DFT results

diamond-cubic Ge (Fd-3m), In on Ge's site next to interstitial H, at the measured lattice, charge 0, atom: In with 1 H at 1.88 Å and 3 Ge at 2.52 to 2.55 Å, part of the defect; r²SCAN ΔSCF (remark: such values missed their lab check, which had only other elements; one k-point can split like atoms by about 0.3 eV); In 3d core-level binding energy shift relative to substitutional In on the Ge site in charge state -1 0.75 eV; initial-state contribution to the In 3d core-level shift relative to substitutional In on the Ge site in charge state -1 0.67 eV; core-hole screening contribution to the In 3d binding-energy shift with respect to substitutional In_Ge with charge -1 0.08 eV
amorphous HfO2 film on amorphous In3GaZn2O8, In atom (bonded to 5 O at 2.11 to 2.28 Å and 1 N at 2.36 Å; bonded to the added N; 2.7 Å into the amorphous In3GaZn2O8 from the interface) at N on O's site with added H (charge 0; 2.4 Å into the amorphous In3GaZn2O8 from the interface) in a stack; HSE06 ΔSCF (remark: atoms' shifts narrowly missed their lab check; one small model of the interface); In 3d core-level shift (CLS) referenced to the same atom in the defect-free cell 0.29 eV
amorphous In-Ga-Zn oxide (In:Ga:Zn = 1:1:4), In atom (with a share of the trapped electrons; neighbours O at 2.04, 2.10 and 2.16 Å; nearest metal In at 2.77 Å; 2.69 Å from the defect) at interstitial H (charge -1; as a hydroxyl; nearest metals Zn at 2.5 Å, Zn at 2.5 Å, In at 2.7 Å, Zn at 2.7 Å and Zn at 2.8 Å); HSE06 ΔSCF on r²SCAN geometries (remark: not checked against measurements; a learned potential made the glass; metals trap two of the electrons, and in HSE06 such forms are almost never as stable as charge +1; includes a lasting rearrangement of the glass; without the cell's charged background, about 0.2 eV higher per unit of positive charge); ΔE_B(In 3d) with respect to the pristine-film In average -0.23 eV
amorphous mixed oxide of indium, gallium and zinc in the atomic proportions 2:3:1, In atom (with a share of the trapped electrons; neighbours O at 2.12, 2.15, 2.23 and 2.42 Å; nearest metal In at 2.95 Å; 1.82 Å from the defect) at an O vacancy with one H 3.4 Å away (charge -1; as H on metal; the missing O was bonded to 2 In, 1 Ga and 1 Zn; the metals nearest to the vacant site are In at 1.5 Å, In at 1.8 Å, In at 2.6 Å, In at 2.8 Å and Ga at 3.4 Å); HSE06 ΔSCF on r²SCAN geometries (remark: not checked against measurements; a learned potential made the glass; metals trap two of the electrons, and in HSE06 such forms are almost never as stable as charge +1; without the cell's charged background, about 0.2 eV higher per unit of positive charge); ΔE_B(In 3d) with respect to the pristine-film In average 0.22 eV
non-crystalline In-Zn oxide of metal composition In:Zn = 1:2, In atom (with a share of the trapped electrons; neighbours O at 2.13, 2.25 and 2.27 Å; nearest metal Zn at 3.07 Å; 2.42 Å from the defect) at interstitial H (charge -1; as a hydroxyl; nearest metals In at 2.4 Å, Zn at 2.5 Å, Zn at 2.5 Å, In at 2.6 Å and Zn at 3.4 Å); r²SCAN ΔSCF (remark: not checked against measurements; a learned potential made the glass; it may ionize in a larger cell; metals trap two of the electrons, and in HSE06 such forms are almost never as stable as charge +1; without the cell's charged background, about 0.2 eV higher per unit of positive charge); ΔE_B(In 3d) with respect to the pristine-film In average -0.39 eV
amorphous mixed oxide of indium, gallium and zinc in the atomic proportions 3:1:1, nearest metal to an H on metal at interstitial H (charge -1); HSE06 ΔSCF on r²SCAN geometries (remark: not checked against measurements; a learned potential made the glass; without the cell's charged background, about 0.2 eV higher per unit of positive charge; some sites aren't minima in HSE06; some sites include a lasting rearrangement of the glass; most sites probably have a lower form); In 3d XPS binding-energy shift from the element's average in the defect-free film (mean over 18 In-occupied sites) -0.19 eV; lowest In 3d chemical shift from the mean indium binding energy in the defect-free film (18 sites where the atom is indium) -0.49 eV; maximum ΔE_B(In 3d) over 18 In-occupied sites, referenced to the mean for In in the defect-free film 0.14 eV; mean core-level binding-energy shift ΔE_B of In 3d (4 sites bonded to 4 O and 1 H, zero at the In average of the defect-free film) -0.08 eV; mean core-level binding-energy shift ΔE_B of In 3d (14 sites bonded to 5 O and 1 H, zero at the In average of the defect-free film) -0.22 eV
non-crystalline In-Zn oxide of metal composition In:Zn = 2:1, In atom (neighbours O at 2.06, 2.09, 2.11, 2.20, 2.35 and 2.35 Å; nearest metal In at 2.99 Å; 2.77 Å from the defect) at interstitial H (charge +1; as a hydroxyl; nearest metals Zn at 2.4 Å, In at 2.8 Å, In at 2.8 Å, In at 2.9 Å and In at 3.2 Å); r²SCAN ΔSCF (remark: not checked against measurements; a learned potential made the glass; without the cell's charged background, about 0.2 eV higher per unit of positive charge); ΔE_B(In 3d) with respect to the pristine-film In average 0.13 eV
amorphous In-Ga-Zn oxide (In:Ga:Zn = 4:1:1), In atom (with a share of the trapped electrons; neighbours O at 2.11, 2.18 and 2.20 Å; nearest metal In at 2.77 Å; 2.84 Å from the defect) at interstitial H (charge -1; as a hydroxyl; nearest metals Ga at 2.5 Å, Ga at 2.5 Å, In at 2.6 Å, In at 2.7 Å and In at 2.8 Å); LAK ΔSCF on r²SCAN geometries (remark: not checked against measurements; a learned potential made the glass; the structure isn't a minimum in HSE06; metals trap two of the electrons, and in HSE06 such forms are almost never as stable as charge +1; without the cell's charged background, about 0.2 eV higher per unit of positive charge); ΔE_B(In 3d) with respect to the pristine-film In average 0.16 eV
amorphous mixed oxide of indium, gallium and zinc in the atomic proportions 3:2:1, In atom (with a share of the trapped electrons; neighbours O at 2.06, 2.20, 2.25, 2.26 and 2.42 Å; nearest metal In at 2.93 Å; 3.33 Å from the defect) at an O vacancy holding one H (charge -1; as H on metal; the missing O was bonded to 2 In and 1 Ga; nearest metals Ga at 1.9 Å, In at 2.3 Å, In at 2.3 Å, In at 3.3 Å and In at 3.5 Å); LAK ΔSCF on r²SCAN geometries (remark: not checked against measurements; a learned potential made the glass; it may ionize in a larger cell; metals trap two of the electrons, and in HSE06 such forms are almost never as stable as charge +1; without the cell's charged background, about 0.2 eV higher per unit of positive charge); ΔE_B(In 3d) with respect to the pristine-film In average -0.35 eV
non-crystalline In-Ga oxide of metal composition In:Ga = 1:1, In atom (neighbours O at 2.03, 2.08, 2.22 and 2.22 Å; H at 1.82 Å; nearest metal Ga at 2.92 Å; 1.82 Å from the defect) at an O vacancy holding one H (charge +1; as H on metal; the missing O was bonded to 3 In and 1 Ga; nearest metals In at 2.0 Å, In at 2.1 Å, Ga at 2.4 Å, In at 2.6 Å and In at 3.8 Å); r²SCAN ΔSCF (remark: not checked against measurements; a learned potential made the glass; without the cell's charged background, about 0.2 eV higher per unit of positive charge); ΔE_B(In 3d) with respect to the pristine-film In average 0.30 eV
amorphous mixed oxide of indium, gallium and zinc in the atomic proportions 5:1:3, In atom (with a share of the trapped electrons; neighbours O at 2.14, 2.23, 2.23 and 2.32 Å; nearest metal In at 2.97 Å; 1.98 Å from the defect) at an O vacancy holding one H (charge -1; as H on metal; the missing O was bonded to 3 In and 1 Zn; nearest metals In at 1.6 Å, In at 2.0 Å, Zn at 2.1 Å, In at 2.7 Å and In at 3.4 Å); HSE06 ΔSCF on r²SCAN geometries (remark: not checked against measurements; a learned potential made the glass; it may ionize in a larger cell; metals trap two of the electrons, and in HSE06 such forms are almost never as stable as charge +1; without the cell's charged background, about 0.2 eV higher per unit of positive charge); ΔE_B(In 3d) with respect to the pristine-film In average -0.10 eV
non-crystalline In-Zn oxide of metal composition In:Zn = 1:1, In atom (with a share of the trapped electrons; neighbours O at 2.11, 2.22, 2.27 and 2.34 Å; nearest metal Zn at 2.57 Å; 1.97 Å from the defect) at an O vacancy with one H 2.0 Å away (charge -1; as H on metal; the missing O was bonded to 3 In and 1 Zn; the metals nearest to the vacant site are Zn at 1.5 Å, In at 2.0 Å, In at 2.3 Å, In at 2.8 Å and In at 3.0 Å); r²SCAN ΔSCF (remark: not checked against measurements; a learned potential made the glass; it may ionize in a larger cell; metals trap two of the electrons, and in HSE06 such forms are almost never as stable as charge +1; without the cell's charged background, about 0.2 eV higher per unit of positive charge); ΔE_B(In 3d) with respect to the pristine-film In average -0.48 eV
In2O3 (amorphous), In atom (neighbours O at 2.06, 2.08, 2.09, 2.20 and 2.29 Å; nearest metal In at 3.00 Å; 2.47 Å from the defect) at an O vacancy (charge +2; the missing O was bonded to 4 In; nearest metals In at 2.5 Å, In at 2.5 Å, In at 2.5 Å, In at 2.7 Å and In at 3.5 Å); r²SCAN ΔSCF (remark: not checked against measurements; a learned potential made the glass; without the cell's charged background, about 0.2 eV higher per unit of positive charge); ΔE_B(In 3d) with respect to the pristine-film In average 0.06 eV
zinc-blende InP (F-43m), Cd on In's site next to a vacancy of P, charge +2, atom: In with 3 P at 2.49 to 2.50 Å, 3.1 Å from the defect; r²SCAN ΔSCF (remark: such values missed their lab check, which had only other elements; one k-point can split like atoms by about 0.3 eV); change in indium 3d binding energy from its perfect-crystal value 1.04 eV; initial-state contribution to the In 3d core-level shift relative to the perfect crystal 1.09 eV; final-state contribution to the In 3d core-level shift relative to the perfect crystal -0.05 eV